DFT results

Task: estimate the r²SCAN result for Fe3Ir in No. 225.
Answer: magnetic moment per atom 2.4 Bohr magnetons per atom

Q: What does r²SCAN give for the (110) surface of TaCo2In in No. 225 (6.4 Å film)?
A: The magnetic moment per atom is 0.5 Bohr magnetons per atom.